Calculated properties

When the reaction C-H* + RuO4 → C-(RuO4·H)* at a full inhibitor layer of acetic acid (bound by AcOH + OH* → C2H3O2* + H2O; 0.7 per nm²) on methylated amorphous SiO2 (a model of SiOCH), with 2.8 Si-CH3 and 1.4 OH per nm² (1.45 nm² cell, gas at 10 Pa) is calculated with transition-state theory on rev-vdW-DF2//r2SCAN+rVV10 (remark: not checked against measurements; one patch of a glass that a learned potential made; the product can fall back, so it assumes a further step that takes 1 s; the slab may have a lower form; with estimated vibrations), the log10 of the net rate per site in s⁻¹, ignoring competing reactions (150 °C) is -8.8, the log10 of the net rate per site in s⁻¹, ignoring competing reactions (250 °C) is -7.8 and the log10 of the net rate per site in s⁻¹, ignoring competing reactions (350 °C) is -8.6.
When the reaction N-H* + SiMe2(nOct)(NMe2) → N-SiMe2(nOct)* + HNMe2 (SiMe2(nOct)(NMe2) = (dimethylamino)dimethyl(octyl)silane) on amorphous Si3N4 with 4.3 NH2 and 4.3 NH per nm² (2.33 nm² cell, gas at 10 Pa) is calculated with transition-state theory on optB88-vdW//r2SCAN+rVV10 (remark: r2SCAN+rVV10 missed its lab check on sticking probabilities; its edge-sharing tetrahedra may be unusually reactive; one patch of a glass that a learned potential made; the slab has a lower form), the log10 of the net rate per site in s⁻¹, ignoring competing reactions (150 °C) is -7.3, the log10 of the net rate per site in s⁻¹, ignoring competing reactions (250 °C) is -6.8, the log10 of the net rate per site in s⁻¹, ignoring competing reactions (350 °C) is -6.5 and the log10 of the net rate per site in s⁻¹, ignoring competing reactions (450 °C) is -6.3.
We ran transition-state theory on rev-vdW-DF2//r2SCAN+rVV10 on the reaction O-H* + PH3 → O-PH2* + H2 on amorphous Al2O3 surface bearing 7.2 OH groups per nm² (1.11 nm² cell, gas at 10 Pa) (remark: this method missed its lab check on sticking probabilities; includes a surface proton's move; one patch of a glass that a learned potential made; other bonds change too; the slab has a lower form) and found that its log10 of the net rate per site in s⁻¹, ignoring competing reactions (150 °C) is -21.6, its log10 of the net rate per site in s⁻¹, ignoring competing reactions (250 °C) is -17.4, its log10 of the net rate per site in s⁻¹, ignoring competing reactions (350 °C) is -14.5 and its log10 of the net rate per site in s⁻¹, ignoring competing reactions (450 °C) is -12.4.
We ran transition-state theory on rev-vdW-DF2//r2SCAN+rVV10 on the reaction Mo(CO)6 → Mo(CO)5* + CO* at a full inhibitor layer of trimethylamine (bound by NMe3 → C3H8N* + ½ H2; 3.4 per nm²) on W(110) (clean surface) (1.48 nm² cell, gas at 10 Pa) (remark: not checked against measurements; from a constrained structure, not a true saddle; other bonds change too; the inhibitors move aside, over an unknown barrier; the top may be a constrained point on the way into the layer; with estimated vibrations) and found that its log10 of the net rate per site in s⁻¹, ignoring competing reactions (150 °C) is -8.6, its log10 of the net rate per site in s⁻¹, ignoring competing reactions (250 °C) is -7.4 and its log10 of the net rate per site in s⁻¹, ignoring competing reactions (350 °C) is -6.5.
We ran transition-state theory on rev-vdW-DF2//r2SCAN+rVV10 on the reaction Ru(dmbd)(CO)3 → Ru(dmbd)(CO)2* + CO* (Ru(dmbd)(CO)3 = tricarbonyl(2,3-dimethylbutadiene)ruthenium) at a full inhibitor layer of pyridine (bound by pyridine → pyridine*; 2.5 per nm²) on Ru(0001) (clean surface) (1.57 nm² cell, gas at 10 Pa) (remark: not checked against measurements; from a constrained structure, not a true saddle; other bonds change too; the inhibitors move aside, over an unknown barrier; the rate leaves out the wait in a deeper state, so may be far too fast; the top may be a constrained point on the way into the layer; with estimated vibrations) and found that its log10 of the net rate per site in s⁻¹, ignoring competing reactions (150 °C) is -18.2, its log10 of the net rate per site in s⁻¹, ignoring competing reactions (250 °C) is -15.2 and its log10 of the net rate per site in s⁻¹, ignoring competing reactions (350 °C) is -13.1.
When the reaction O-H* + HfCl4 → O-HfCl3* + HCl at a full inhibitor layer of 2,2,6,6-tetramethyl-3,5-heptanedione (enol) (bound by Hthd + OH* → C11H19O2* + H2O; 1.7 per nm²), less one molecule per cell, on amorphous HfO2 surface bearing 6.7 OH groups per nm² (1.19 nm² cell, gas at 10 Pa) is calculated with transition-state theory on optB88-vdW//r2SCAN+rVV10 (remark: not checked against measurements; an unconfirmed saddle; one patch of a glass that a learned potential made; with estimated vibrations), the log10 of the net rate per site in s⁻¹, ignoring competing reactions (150 °C) is 3.7, the log10 of the net rate per site in s⁻¹, ignoring competing reactions (250 °C) is 4.1 and the log10 of the net rate per site in s⁻¹, ignoring competing reactions (350 °C) is 4.1.